Calculated properties

Within HSE06 on r²SCAN geometries, heavily doped AlAs (F-43m) with 3.12% substitution of As by C ([C] = 6.8×10²⁰ cm⁻³) (neutral dopants in a periodic supercell, undoped r2SCAN lattice parameters, without SOC) (remark: not checked against measurements) is found to have a band velocity at E$_{F}$ normalised to the undoped value after correction for band folding by the dopant array of 0.99, a fraction of spectral weight remaining in the unfolded band at the Fermi surface (FS) of 93 %, a fraction of the band's weight on carbon at the Fermi surface of 1.0 % and a site-projected band weight at the Fermi surface (replaced atom, before doping) of 2.6 %.

heavily doped GaP (F-43m) with 1.56% substitution of Ga by Cd ([Cd] = 3.9×10²⁰ cm⁻³) (neutral dopants in a periodic supercell, undoped r2SCAN lattice parameters, without SOC) was studied in DFT (r2SCAN) (remark: not checked against measurements), where its band velocity at E$_{F}$ normalised to the undoped value after correction for band folding by the dopant array equals 0.92, its fraction of spectral weight remaining in the unfolded band at the Fermi surface (FS) equals 82 %, its fraction of the band's weight on cadmium at the Fermi surface equals 3.5 % and its site-projected band weight at the Fermi surface (replaced atom, before doping) equals 0.4 %.

heavily Bi-doped Si$_{3}$Ge (P-4m2) with 0.521% substitution on the Si sublattice (1.9×10²⁰ cm⁻³) (ordered alloy, periodic neutral dopants, site beside 2 Si and 2 Ge, undoped r2SCAN lattice, site symmetry mm2, no SOC) was studied in LAK on r²SCAN geometries (remark: not checked against measurements; another form is close in energy, and other methods may prefer it), where its band velocity at E$_{F}$ normalised to the undoped value after correction for band folding by the dopant array equals 0.92, its fraction of spectral weight remaining in the unfolded band at the Fermi surface (FS) equals 86 %, its fraction of the band's weight on bismuth at the Fermi surface equals 3.8 % and its site-projected band weight at the Fermi surface (replaced atom, before doping) equals 0.4 %.

heavily doped SiGe (F-43m) with 1.56% substitution of Ge by Pb ([Pb] = 3.7×10²⁰ cm⁻³) (ordered alloy, periodically repeated neutral dopants, lattice constants fixed at the undoped r2SCAN values, no SOC) was studied in TASK on r²SCAN geometries (remark: not checked against measurements), where its v$_{doped}$/v$_{undoped}$ (conduction band velocity, supercell folding corrected, at the filling level for one electron per dopant) equals 1, its conduction-band spectral weight after unfolding, at the energy one electron per impurity atom would reach equals 98 %, its proportion of conduction-band wavefunction weight on Pb sites at E$_{F}$ assuming one electron per dopant equals 1.2 % and its fraction of the conduction band on the replaced host atom prior to doping, at the filling level for one electron per dopant equals 0.8 %.

Within LAK on r²SCAN geometries, InAlP2 (P-4m2) with Be on 6.25% of the Al sites (6.8×10²⁰ cm⁻³) (ordered alloy, periodic array of neutral dopants, at the undoped r2SCAN lattice, no spin-orbit coupling) (remark: not checked against measurements) is found to have a band velocity at E$_{F}$ normalised to the undoped value after correction for band folding by the dopant array of 0.98, a fraction of spectral weight remaining in the unfolded band at the Fermi surface (FS) of 96 %, a fraction of the band's weight on beryllium at the Fermi surface of 0.7 % and a site-projected band weight at the Fermi surface (replaced atom, before doping) of 0.4 %.

Within TASK on r²SCAN geometries, heavily doped InSb (F-43m) with 1.56% substitution of In by Be ([Be] = 2.3×10²⁰ cm⁻³) (non-SOC calculation, ordered array of charge-neutral dopants, undoped r2SCAN+rVV10 cell parameters) (remark: not checked against measurements) is found to have a band velocity at E$_{F}$ normalised to the undoped value after correction for band folding by the dopant array of 0.99, a fraction of spectral weight remaining in the unfolded band at the Fermi surface (FS) of 99 %, a fraction of the band's weight on beryllium at the Fermi surface of 0.2 % and a site-projected band weight at the Fermi surface (replaced atom, before doping) of 0.3 %.

BAs (F-43m) with C on 1.56% of the As sites (5.7×10²⁰ cm⁻³) (periodic array of neutral dopants, at the undoped r2SCAN lattice, no spin-orbit coupling) was studied in DFT (r2SCAN) (remark: not checked against measurements), where its band velocity at E$_{F}$ normalised to the undoped value after correction for band folding by the dopant array equals 0.99, its fraction of spectral weight remaining in the unfolded band at the Fermi surface (FS) equals 98 %, its fraction of the band's weight on carbon at the Fermi surface equals 1.1 % and its site-projected band weight at the Fermi surface (replaced atom, before doping) equals 0.9 %.

Within DFT (r2SCAN), cubic ZnS (F-43m) with Cl/(Cl+S) = 6.25% (1.6×10²¹ cm⁻³) (neutral dopants in a periodic supercell, undoped r2SCAN lattice parameters, without SOC) (remark: not checked against measurements) is found to have a band velocity at E$_{F}$ normalised to the undoped value after correction for band folding by the dopant array of 1.01, a fraction of spectral weight remaining in the unfolded band at the Fermi surface (FS) of 78 %, a fraction of the band's weight on chlorine at the Fermi surface of 5.4 % and a site-projected band weight at the Fermi surface (replaced atom, before doping) of 3.3 %.

Within LAK on r²SCAN geometries, Zn$_{2}$SnO$_{4}$ (P$_{4122}$) containing 7.7×10²⁰ cm⁻³ substitutional Si on Zn sites (3.12% site fraction) (periodically repeated neutral dopants, site with 4 O neighbors and point symmetry 2, r2SCAN lattice constants of the pristine host, no SOC) (remark: not checked against measurements; another form is close in energy, and other methods may prefer it) is found to have a band velocity at E$_{F}$ normalised to the undoped value after correction for band folding by the dopant array of 0.99, a fraction of spectral weight remaining in the unfolded band at the Fermi surface (FS) of 95 %, a fraction of the band's weight on silicon at the Fermi surface of 0.6 % and a site-projected band weight at the Fermi surface (replaced atom, before doping) of 1.0 %.

Within LAK on r²SCAN geometries, heavily doped AlAs (F-43m) with 1.56% substitution of As by O ([O] = 3.4×10²⁰ cm⁻³) (non-SOC calculation, ordered array of charge-neutral dopants, undoped r2SCAN cell parameters, dopant point group 3m) (remark: not checked against measurements) is found to have a v$_{doped}$/v$_{undoped}$ (conduction band velocity, supercell folding corrected, at the filling level for one electron per dopant) of 0.98, a conduction-band spectral weight after unfolding, at the energy one electron per impurity atom would reach of 86 %, a proportion of conduction-band wavefunction weight on O sites at E$_{F}$ assuming one electron per dopant of 1.1 % and a fraction of the conduction band on the replaced host atom prior to doping, at the filling level for one electron per dopant of 0.7 %.